HSE06 hybrid DFT run on Si-site P complexed with H in the vicinity of the interface between SiO₂ and basal-plane 4H-SiC, 0.8 Å from the SiO₂/4H-SiC(0001) Si-face interface (interface 1), on the 4H-SiC side (remark: one site in one model; its depth differs with its charge; not checked against measurements) finished: binding energy (positive if bound) relative to a free H atom (charge 0 before and after) = 2.94 eV, binding energy (positive if bound) relative to a free H atom (Fermi level at the CBM of 4H-SiC) = 2.26 eV